First-principles data

* a 5-atom Mo cluster on bare Si(100), with buckled dimers (p(2×2)), lowest form found, unreacted with the surface: r2SCAN+rVV10 (remark: this method missed its lab check; an atom lies within the surface; the intact adatom is only metastable; rests on an intact structure that is metastable against reacting with the surface) binding energy per atom against isolated adatoms (positive if bound) 0.58 eV, energy to detach one atom as an isolated adatom 0.34 eV
* Co_4 cluster on the bare (0001) surface of hexagonal La2O3, lowest-energy isomer identified, without surface reaction: r2SCAN+rVV10 (remark: this method missed its lab check) binding energy per atom against isolated adatoms (positive if bound) 1.21 eV, energy to detach one atom as an isolated adatom 1.50 eV, binding energy per atom against free atoms (positive if bound) 2.97 eV, energy to split into adsorbed clusters of 2 and 2 atoms 2.13 eV
* Cu_2 on clean monoclinic WO3(001), lowest-energy isomer identified, without surface reaction: DFT-PBEsol (remark: the same calculation in r2SCAN+rVV10 missed its lab check) binding energy per atom against isolated adatoms (positive if bound) -0.42 eV, energy to detach one atom as an isolated adatom -0.85 eV, energy per atom relative to the bulk metal 0.97 eV, binding energy per atom against free atoms (positive if bound) 3.11 eV
* ZrN(100)-supported Re_3 cluster (bare support), lowest-energy isomer identified, without surface reaction: r2SCAN+rVV10 (remark: this method missed its lab check) binding energy per atom against isolated adatoms (positive if bound) 1.03 eV, energy to detach one atom as an isolated adatom 1.55 eV, energy per atom relative to the bulk metal 2.72 eV, binding energy per atom against free atoms (positive if bound) 5.24 eV